Computed values

DFT-LDA run on (10-10) La3Te2S surface (P-3m1, No. 164), 11.2 Å thick layer (remark: doubtful: it includes the strain energy of another functional's geometry) finished: surface energy = 1.13 J/m^2